| Crystal | Space group | Theory | Remark | ω_max(Γ) [cm⁻¹] |
|---|---|---|---|---|
| Rb3AuSeS | R3c | PET-OMAD-S (machine-learned potential) | without LO-TO splitting | 333 |